Computed values

Formula & Symmetry & System & Method & Result \\
\hline
orthorhombic CoCaSi$_4$O$_{10}$ & Ccce & - & r2SCAN+U & mean phonon frequency (Ca) 203 cm-1; mean phonon frequency (Co) 211 cm-1; mean phonon frequency (Si) 603 cm-1; mean phonon frequency (O) 510 cm-1 \\
MnTiF6·6H2O & R-3 & - & r2SCAN+U+rVV10 & mean phonon frequency (Mn) 177 cm-1; mean phonon frequency (Ti) 358 cm-1; mean phonon frequency (O) 381 cm-1; mean phonon frequency (H) 1674 cm-1; mean phonon frequency (F) 273 cm-1 \\
GaSiO3 & P-31m & at 600 K & r2SCAN & lattice thermal conductivity (a) 20 W/(m K); lattice thermal conductivity (b) 20 W/(m K); lattice thermal conductivity (c) 12 W/(m K) \\
In$_2$Te$_5$(I) & Cc & - & r2SCAN+rVV10 & highest phonon frequency 205 cm-1; mean phonon frequency 99 cm-1; Debye temperature of the mean phonon frequency 189 K; widest phonon gap 20 cm-1; zero point energy 18.3 meV/atom; isochoric specific heat at 298 K 0.197 J/(g K) \\